We ran r2SCAN on monoclinic Mn-Co-Pt compound MnCo$_5$Pt$_6$ (P2/m, no. 10) and found that its Fermi-level density of states g(E$_F$) in the presence of SOC is 0.64 per eV per atom and its spin-orbit-corrected cohesive energy E$_{coh}$ is 4.98 eV per atom.
When LaSn2Ge (P4/mmm) is calculated with r2SCAN, the Fermi-level density of states g(E$_F$) in the presence of SOC is 0.59 per eV per atom.
When MnPt5 (C2/m) is calculated with r2SCAN, the Fermi-level density of states g(E$_F$) in the presence of SOC is 1.02 per eV per atom and the spin-orbit-corrected cohesive energy E$_{coh}$ is 5.13 eV per atom.
When monoclinic Hf$_2$Nb$_4$C$_3$P$_3$ (C2/c, no. 15) is calculated with r2SCAN, the Fermi-level density of states g(E$_F$) in the presence of SOC is 0.26 per eV per atom and the spin-orbit-corrected cohesive energy E$_{coh}$ is 6.89 eV per atom.
When Ca2NiCu3Sb4 (P-4m2) is calculated with r2SCAN, the Fermi-level density of states g(E$_F$) in the presence of SOC is 0.38 per eV per atom.
When monoclinic palladium rhodium telluride (Pd$_3$RhTe$_8$) (C2/m, no. 12) is calculated with r2SCAN+rVV10, the Fermi-level density of states g(E$_F$) in the presence of SOC is 0.34 per eV per atom.
When tetragonal MgTi$_2$MnIr$_2$Al$_2$ (P$\bar{4}$m2, no. 115) is calculated with r2SCAN, the Fermi-level density of states g(E$_F$) in the presence of SOC is 0.25 per eV per atom and the spin-orbit-corrected cohesive energy E$_{coh}$ is 5.00 eV per atom.
When cubic Nb-W-Cr-Mn compound NbWCrMn (F$\bar{4}$3m, no. 216) is calculated with r2SCAN, the Fermi-level density of states g(E$_F$) in the presence of SOC is 0.34 per eV per atom and the spin-orbit-corrected cohesive energy E$_{coh}$ is 5.05 eV per atom.